crystal; symmetry; method; γ (r2SCAN) [mJ/(mol K²)]
MgPd₂; Pnma; r²SCAN with the coupling to phonons; 1.55